Simulation summary

When calcium pyroantimonate (Ca2Sb2O7) (P3_121) is calculated with HSE, the total magnetic moment per atom is 0.00 μB per atom.
We ran r²SCAN on MnFe6Ge6 (P6/mmm) and found that its maximum on-site magnetic moment is 3.96 μ_B, its magnetisation μ0M is 1.13 T, its unsigned degree of spin polarisation at EF is 13 % and its energy advantage of parallel spin alignment over the best alternative arrangement is 7 meV per magnetic atom.
When hydrogen at an interstitial site (H_i) in NaDyTe2 (R-3m) is calculated with the study of a defect (r2SCAN+rVV10, against HSE06's band edges), the ΔEf of the defect at midgap under optimal growth conditions for its formation is 1.67 eV and the formation energy of H_i⁺ at the VBM is 1.27 eV.
When Ba4RhPt3Si3Sb (R3) is calculated with r²SCAN, the ΔEf is -1.03 eV/atom.
When Ti8TaSi15O47N (P1) is calculated with r2SCANh, the ΔEf is -3.08 eV/atom.
We ran r²SCAN on Nd2ThPt2 (Pnnm) (remark: 4f moments left out) and found that its maximum on-site magnetic moment is 0.09 μ_B, its magnetisation μ0M is 0.04 T, its unsigned degree of spin polarisation at EF is 26 % and its energy advantage of parallel spin alignment over the best alternative arrangement is 13 meV per magnetic atom.
We ran r²SCAN on Zr2Be17 (R-3m) and found that its ρ is 3.12 g/cm^3, its energy of cohesion is 4.25 eV/atom and its density of states at the Fermi level is 0.163 per eV per atom. In experiments on it, the density is 3.08 g/cm³ (X-ray).
We ran HSE on Ga24NbB7N32 (P1) and found that its theoretical bandgap is 1.33 eV.
We ran r2SCAN+rVV10 on AsPS3 (P2_1/c) and found that its ΔEf is -0.18 eV/atom.
We ran r²SCAN on the (10-1) face of Ta12MoO33 (C2) and found that its γ_surf is 1.00 J m-2.
When Ta5Nb2Ge4C4 (P2/m) is calculated with r²SCAN, the total magnetic moment per atom is 0.00 μB per atom.
When Ru4Al3Ge (Pmmm) is calculated with r²SCAN, the ΔEf is -0.63 eV/atom.
When Hf2Se3 (Fddd) is calculated with r²SCAN, the ΔEf is -1.43 eV/atom.
We ran r²SCAN on Pd2B (Pbcn) and found that its total magnetic moment per atom is 0.00 μB per atom.
We ran HSE on LiZn2BS4 (Pmc2_1) and found that its total magnetic moment per atom is 0.00 μB per atom.
We ran HSEsol on HgSb2O6 (P-31m) and found that its theoretical direct band gap is 3.07 eV, its theoretical electronic band gap Eg with SOC included is 2.15 eV, its ρ is 7.72 g/cm^3 and its energy above the convex hull of competing phases is -17 meV/atom.